With PET-MAD-S 1.6 (machine-learned potential), we obtain for Zr2N2Te (P63/mmc) (-2% biaxial strain parallel to (0001)) (remark: without LO-TO splitting) a highest phonon wavenumber at q = 0 (without LO–TO splitting) of 571 cm⁻¹.

With r2SCAN, we obtain for HfZrN2O (I4mm) (at 9 GPa) (remark: without LO-TO splitting) a highest phonon wavenumber at q = 0 (without LO–TO splitting) of 847 cm⁻¹.